cubic ordered Ga$_{0.75}$Al$_{0.25}$P [P$\bar{4}$3m, no. 215], iron-on-aluminum substitution (FeAl), ordered phase of the alloy
functional: r²SCAN
number of singly occupied orbitals in the 0 charge state: 5
number of singly occupied orbitals in the -1 charge state: 4
number of singly occupied orbitals in the -2 charge state: 3
on-site magnetic moment of Fe in the 0 charge state, integrated over the PAW sphere: 3.59 Bohr magnetons
on-site magnetic moment of Fe in the -1 charge state, integrated over the PAW sphere: 3.21 Bohr magnetons
on-site magnetic moment of Fe in the -2 charge state, integrated over the PAW sphere: 2.53 Bohr magnetons

amorphous TiO2, reaction Ti-O + H2S → Ti-SH + H-O of one molecule with one Ti-O bond, mean over 2 typical bonds
functional: r2SCAN on r2SCAN+rVV10 geometries
remark: barely checked against measurements; a learned potential made the glass; probably about 0.2 eV too low, to judge by coupled cluster on molecules; the search is unsure in glasses with a metal; many such bonds gave no path; the molecule may have easier ways to react; at some sites the attacked bond doesn't fully break; at some sites it includes a lasting rearrangement of the glass
relative TS energy ΔE$_{TS}$ (w.r.t. the gas-phase reactant and guest-free glass): 3.94 eV

ZrSSe/ZrSe$_2$ heterobilayer (ZrSSe on top, Se-Zr-S from the bottom) with the top layer slid 5/6 of the long cell diagonal from AbC CbA stacking, lateral sites named A, B, C from below, anions in upper case, cations in lower case, layers strained to a common in-plane lattice, AbC AcB at 1/3
functional: r2SCAN+rVV10
remark: not checked against measurements
stacking energy with respect to AbC AcB: 42.77 meV per unit cell
vertical separation between the closest atomic planes of neighboring layers: 3.460 Å
electrostatic potential of the top vacuum region relative to the bottom one: 73.4 mV

Mo(acac)3 adsorbed on Mo(110) precovered with 3.4 C2H5 per nm², 1.75 nm² cell, acac: acetylacetonate
functional: rev-vdW-DF2
maximum C-O bond length within the adsorbate: 1.41 Å
r(C–H) within the adsorbate: 1.16 Å

adsorbed palladium cluster of 4 atoms on clean TaC(100), lowest-energy geometry found, no chemical reaction with the support
functional: RPBE
remark: the same calculation in r2SCAN+rVV10 missed its lab check
−E$_{form}$ per atom of the adsorbed cluster, relative to isolated adatoms (positive = stable): 0.35 eV
adatom detachment energy (one atom, final state an isolated adatom): 0.59 eV
average binding energy per atom of the supported cluster, free-atom reference (positive = bound): 2.99 eV
E$_{frag}$ (2 + 2 atoms, fragments adsorbed): 0.57 eV

co-substituted antipolar Pbca-ZrO$_2$ with Sc at a cation fraction of 3.12% and Cl at an anion fraction of 1.56%, no applied stress, one SQS realization with cell contents Zr$_{31}$ScO$_{63}$Cl
functional: r2SCAN+rVV10
effective coordination number of scandium: 6.3
mean bond length of scandium atoms: 2.146 Å
effective coordination number of zirconium: 6.8
mean bond length of zirconium atoms: 2.151 Å
effective coordination number of oxygen: 3.4
mean bond length of oxygen atoms: 2.148 Å

reaction SiH$_2$Cl$_2$* → SiH$_2$Cl* + Cl* on Si-terminated PtSi(011) (axes b < a < c) precovered with 5.1 F per nm², surface cell area 1.58 nm²
functional: optB88-vdW//rev-vdW-DF2
remark: the same calculation in rev-vdW-DF2 missed its lab check on clean surfaces' barriers; the surface itself rearranges; the layer rearranges into a higher form than its reference, and a lower one may exist
E$_a$,rev (from separately adsorbed products): 1.05 eV

a parallel bilayer of Bi2Te3 midway between AbCaB CaBcA and AbCaB AbCaB stacking, sites lettered from the bottom, anions in capitals
functional: HSE06-D3(BJ) on r2SCAN+rVV10 geometries
remark: not checked against measurements; sensitive to the layer spacing, which this method didn't relax
energy relative to AbCaB CaBcA stacking: 93.08 meV per unit cell

tetragonal magnesium difluoride (MgF$_2$) [P4$_2$/mnm, no. 136], rutile-type, pulled along [001] with all other stress components at zero
functional: GGA-PBEsol
remark: past the first instability in r2SCAN
true tensile stress at 20% strain: 20.0 GPa
true tensile stress at 22.5% strain: 20.9 GPa
true tensile stress at 25% strain: 21.6 GPa
true tensile stress at 27.5% strain: 22.0 GPa
true tensile stress at 30% strain: 22.3 GPa
true tensile stress at 32.5% strain: 22.3 GPa

underdense amorphous InGaZnO$_4$ of density 5.53 g/cm³, O atom (of those within 4 Å) whose 1s level changes most at an O vacancy (charge +2)
functional: r²SCAN
remark: such values missed their lab check; a learned potential made the glass; some sites include a lasting rearrangement of the glass
¹⁷O NMR quadrupolar coupling magnitude abs(C_Q), averaged over 33 sites: 4.18 MHz
unsigned ¹⁷O QCC (C_Q), min. over 33 sites: 1.73 MHz
maximum magnitude of the ¹⁷O quadrupolar coupling constant C_Q over 33 sites: 6.96 MHz
1σ spread in the magnitude of C_Q(¹⁷O) across 33 sites: 1.52 MHz
mean absolute nuclear quadrupole coupling constant C_Q of oxygen-17 across the 3 sites bonded to 1 gallium and 3 zinc neighbours: 2.38 MHz

O_2Ge≡Si• center near the SiO$_2$/Ge(001) interface, 1.1 Å into the amorphous SiO2 from interface 2, total charge 0, reaction: Si• + HCl → Si-Cl + H
functional: r²SCAN
remark: one path at one site in one model; the products have a lower arrangement; not checked against measurements
energy of the reaction-path end point relative to the neutral dangling bond and HCl at infinite separation: 0.44 eV

rearranged form of bare β-Ga2O3(010), then modified (O replaced by 2 F: 0.7 per nm²), recoil ejection of GaF from the surface, collective outward surface-normal recoil of 16.23 eV on GaF with its co-shared ligands, 3 Ga-O and 1 F-Ga substrate bonds, Ga 0.53 Å below the highest atom, 1.37 nm² cell, 0 K, one trajectory
functional: r2SCAN molecular dynamics
ΔE$_{pot}$ at 9.01 fs: 1.79 eV
ΔE$_{pot}$ at 19.04 fs: 4.19 eV
ΔE$_{pot}$ at 29.08 fs: 6.17 eV
ΔE$_{pot}$ at 41.99 fs: 7.65 eV
ΔE$_{pot}$ at 55.82 fs: 8.33 eV
ΔE$_{pot}$ at 71.67 fs: 9.44 eV